Simulation summary

[DFT-LDA] VNbC [P3m1, #156]: density of states within about 0.4 eV of the Fermi level = 0.653 states/eV per atom